With r²SCAN+U, we obtain for MnMg30SrO32 (space group P4/mmm, No. 123) a manganese site moment of 4.20 μ_B.
Calculations on ZnTlNaCl4 (space group P2_1/m, No. 11) with r²SCAN shifted to the HSE06 gap + spin-orbit coupling yield a long-wavelength index of refraction of 1.82, an electronic dielectric constant of 3.33, a refractive index at 589 nm of 1.87, a Δn(λ → ∞) of 0.066, a birefringence at 589 nm of 0.075 and an Abbe number Vd of 28.
Calculations on AuPd2RhSc4 (space group R-3m, No. 166) with r2SCAN yield an interband imaginary permittivity ε″ at 3 eV of 5.3 and an interband imaginary permittivity ε″ at 5 eV of 11.
Calculations on Hf2ON2 (space group C2/c, No. 15) with r2SCAN yield an atomization energy per atom with SOC of 7.28 eV atom⁻¹.